{"formula": "bare W(110)", "case": "N atom (in C6H6N; bonded to H and C, and to 2 W of the surface) of the adsorbed product of the step aniline → NHPh* + H* (aniline dissociates at a bond to H), coverage 0.88 per nm²", "xc": "PBEsol ΔSCF on r2SCAN+rVV10 geometries", "remark": "its lab check passed, but had no case like this; the product may have lower forms", "Fermi-referenced N 1s XPS binding energy calibrated to a single measured peak [eV]": 398.69}
{"formula": "In-Ga-O in the amorphous phase (In:Ga at. ratio 1:1)", "case": "O atom (neighbours Ga at 1.91 Å (which has 5 O), In at 2.09 Å (4 O), In at 2.13 Å (5 O); 3.06 Å from the defect) at an O vacancy (charge 0; the missing O was bonded to 2 In and 1 Ga; nearest metals In at 1.8 Å, In at 2.3 Å, Ga at 3.0 Å, Ga at 3.1 Å and Ga at 3.3 Å)", "xc": "r2SCAN ΔSCF", "remark": "not checked against measurements; a learned potential made the glass", "XPS chemical shift ΔEb of the O 1s level relative to its mean in the defect-free film [eV]": -0.53}
{"formula": "a-InGaZnO₄ (low density, 5.24 g/cc)", "case": "O atom (bonded to 1 In, 1 Ga and 1 Zn at 1.87 to 2.10 Å), defect-free, quenched sample 1", "xc": "HSE06 on r2SCAN geometries", "remark": "such values missed their lab check; a learned potential made the glass", "¹⁷O QCC (C_Q) [MHz]": 5.06}
{"formula": "Hf(NMe2)4 adsorbed on hydroxylated monoclinic HfO2(001), with 7.6 bridging OH per nm²", "case": "coverage 0.95 per nm², reacted: HfC8H25N4 (with H from the surface, on Hf and O)", "xc": "rev-vdW-DF2//r2SCAN+rVV10", "remark": "not checked against measurements; other products may be lower", "reactive adsorption energy relative to the gas-phase molecule (negative = exothermic) [eV]": -2.37}
{"formula": "clean TiN(100) slab", "case": "surface N atom (bonded to 5 Ti, and to Mo of the adsorbate; level with the adsorbate-free surface's top heavy atom) beside the adsorbed product of the step MoF6 → MoF5* + F*, coverage 0.86 per nm²", "xc": "PBEsol ΔSCF on r2SCAN+rVV10 geometries", "remark": "its lab check passed, but had no case like this; the program warned about the relaxation's electronic state; may be in another magnetic state; the product may have lower forms", "Fermi-referenced N 1s XPS binding energy calibrated to a single measured peak [eV]": 397.36, "N 1s relative binding energy (substrate line set to zero) [eV]": -0.08}
{"formula": "perovskite phase of CaZrO₃", "case": "(110) film at -2% biaxial strain, space group Pnma, pseudocubic axes a ≤ b", "xc": "PBEsol on r2SCAN+rVV10 geometries", "remark": "not checked against measurements", "mean Z*aa(O) [e]": -2.76, "mean Born charge of oxygen in the b direction [e]": -2.76, "average c-axis Born charge of oxygen [e]": -2.70}
{"formula": "Si–O bond cleavage in Si(OH)F₂-OSiH₃ (a cluster model of SiO₂) by NH₂O⁻ in aqueous solution", "case": "3 further explicit waters, etchant at 1 mol/L, associative path", "xc": "r2SCAN-D4/SMD//B3LYP-D4", "remark": "this method missed its lab check; the change with temperature is unreliable", "log10 k (Eyring, per bond, k in s⁻¹, 80 °C, 1 M etchant)": 3.0}
{"formula": "V_O in amorphous In-Ga-Zn-O (In:Ga:Zn = 2:1:2 at. ratio)", "case": "Fermi level at the conduction band minimum, against ½O2", "xc": "r2SCAN", "remark": "a learned potential made the glass; not checked against measurements", "standard deviation over samples of the lowest formation energy plus long-range migration barrier, charge +2 [eV]": 0.12}